- α-quartz SiO$_{2}$, B$_{i}$ diffusion, path: the lowest for long-range travel along one line, charge +3: HSE (remark: a rival form or path lies close; not checked against measurements) volume of migration, defined as +∂E$_{m}$/∂p -11.6 Å^3, dE_m/dε for in-plane biaxial strain, (001) plane (ε > 0 in tension) 40 meV/%, lowest (signed) strain coefficient of the migration energy among orientations, under uniaxial tension along [100] -1 meV/%, maximum strain derivative of the migration barrier over orientations, uniaxial stress along [100] (tensile strain positive) 33 meV/%
- Re (P63/mmc), H migration by the interstitial mechanism, no tunneling, in the fastest direction, along [001]: PBEsol + harmonic transition-state theory on rescaled r2SCAN geometries and vibrations (remark: the same calculation in r2SCAN missed its lab check on activation energies) base-10 logarithm of the diffusivity D (m²/s) at 100 °C -14.7, base-10 logarithm of the diffusivity D (m²/s) at 400 °C -10.9, base-10 logarithm of the diffusivity D (m²/s) at 800 °C -9.2, Arrhenius activation energy E$_{a}$ of diffusion at 400 °C 0.61 eV, common logarithm of the diffusion frequency factor D₀ in m²/s at 400 °C -6.3
- isolated neutral Mn–La diatomic system, lowest electronic state found, unrestricted calculation: scalar-relativistic r2SCAN N↑ − N↓ at 0.9 Å separation 0.00, N↑ − N↓ at 1 Å separation 0.00, N↑ − N↓ at 1.1 Å separation 0.00, N↑ − N↓ at 1.2 Å separation 0.00, N↑ − N↓ at 1.3 Å separation 0.00, N↑ − N↓ at 1.4 Å separation 0.00
- amorphous Ta2O5, reaction Ta-O + H2 → Ta-H + H-O of one molecule with one Ta-O bond, at one 1.98 Å bond picked for a low transition state and for a low product, with the attacked Ta bonded to 5 O, and the leaving O to 2 Ta at an angle of 105° to the bond: r2SCAN on r2SCAN+rVV10 geometries (remark: the same calculation in r2SCAN+rVV10 missed its lab check on reaction energies; a learned potential made the glass; other bonds change too; the search is unsure in glasses with a metal; reducing the cations instead may be far more favourable; the attacked bond doesn't fully break) energy of reaction from the separated gas molecule and glass, negative when energetically favored 0.29 eV
- Li$_{2}$RhGa (F$\bar{4}$3m): r2SCAN + Boltzmann transport with electron-phonon scattering (remark: this method missed its lab check) resistivity due to electron-phonon scattering at 295 K 8.15 uOhm cm, carrier mean free path of the electrons at 295 K, as the ρλ product over the electron-phonon resistivity 11.7 nm
- Si$_{3}$Ge (P-4m2) doped with tin to 7.5×10²⁰ cm⁻³ (6.25% of the germanium sites), long-range-ordered alloy, regularly spaced neutral dopants, constrained to the pristine r2SCAN cell, no SO coupling: TASK on r2SCAN geometries (remark: not checked against measurements) dopant scattering strength for electrons 0.21 eV from the band edge at scattering vector 0.57 Å⁻¹, as rms matrix element times cell volume 2 eV Å³
- the gas-phase dissociation CF2BrCF2Br → CF2BrCF2 + Br, parent molecule: 1,2-dibromotetrafluoroethane: r2SCAN-D4//ωB97X-D3(BJ) (remark: not checked against measurements) D_0 2.74 eV
- otherwise H-terminated Ge(110), reaction SiH2Cl* + H* → SiH2* + HCl(g) (elimination from an adsorbed fragment; the group's Cl leaves with the other site's H) at two bonded surface atoms (Ge-SiH2Cl and Ge-H), in-plane supercell area 1.36 nm²: HSE06-D3(BJ)//r2SCAN+rVV10 (remark: not checked against measurements) activation energy barrier (E$_{a}$) 2.30 eV